Calculated properties

hexagonal LaPtPdIn (space group P6_3mc, No. 186) by hybrid DFT (HSE06) → computed bandgap energy 0.00 eV
MnCu5Sb (space group P4/mmm) by DFT-LDA → density of states within about 0.2 eV of the Fermi energy 0.498 states/eV per atom, spin polarization near the Fermi level -26.65 %, maximum site-projected spin moment 3.243 μB
Mg2Sc2O5 (space group P63/mmc) by rigid-ion Morse (force field) → elastic constant C44 45.76 GPa, Poisson's ratio (Hill) 0.365, v_L (polycrystal) 8.171 km/s, polycrystalline shear wave velocity 3.762 km/s, elastic-constant Debye temperature T_D 542.8 K
CdB2O4 (space group I4/m), -1.2% uniaxial strain along [001] by DD-RSH-CAM → computed minimum vertical band gap 7.140 eV
tetragonal CdPt5Pd2 (space group I4/mmm, No. 139), [001]–[100] shear strain: +5.4% by hybrid DFT (HSE06) → density of states within about 0.2 eV of the Fermi energy 0.620 states/eV per atom, shearing stress 3.974 GPa
cubic La2Au6In (space group Fm-3m, No. 225) by hybrid DFT (HSE06) → computed bandgap energy 0.00 eV
orthorhombic MnFe5Co2 (space group Pmmm, No. 47) by DFT (r2SCAN) → density of states within about 0.2 eV of the Fermi energy 0.601 states/eV per atom, spin polarization near the Fermi level -54.28 %, maximum site-projected spin moment 3.357 μB
orthorhombic RuCo (space group Pmma, No. 51) by DFT-LDA (remark: doubtful: it includes the strain energy of another functional's geometry) → formation energy per atom 0.09 eV atom⁻¹
cubic ScAgCuAl (space group F-43m, No. 216) by DFT (PBEsol) → density of states within about 0.2 eV of the Fermi energy 0.397 states/eV per atom, average electron speed at the Fermi level 5.741 10⁵ m/s, polycrystalline shear modulus in the Voigt-Reuss-Hill approximation 38.06 GPa, Young's modulus (Voigt–Reuss–Hill average) 102.6 GPa, elastic constant C11 138.8 GPa, elastic constant C12 99.10 GPa
Ta11NbCr4 (space group Pm-3m), +2% uniaxial strain along [111] by DFT (PBEsol) → V/N 16.1 A^3/atom
hexagonal ZrMn6AlIn3Sn2 (space group P-6m2, No. 187), ferromagnetically ordered by DFT (PBEsol) → formation energy per atom -0.01 eV atom⁻¹
orthorhombic MnSe2 (space group Cmmm, No. 65) by hybrid DFT (HSE06) → formation energy per atom -0.24 eV atom⁻¹; vs experiment: MnSe2 (Pa-3): formation enthalpy -40 kcal/mol, or -0.578 eV/atom
tetragonal Zr2WAu (space group P4/mmm, No. 123) by MACE-MPA-0 (machine-learned potential) (remark: without LO-TO splitting) → highest Γ-point phonon frequency 181 cm⁻¹
orthorhombic Ba4NiAgO8 (space group Cmmm, No. 65), under uniaxial strain of -2% in the [100] direction by DFT (PBEsol) → net magnetization 0.05 μB/atom
AgAuGa2Se4 (space group Ama2) by DFT (PBEsol) → V/N 24.8 A^3/atom
tetragonal Hg2Mg3S4Se (space group I-4m2, No. 119) by HSE03 → computed minimum vertical band gap 2.167 eV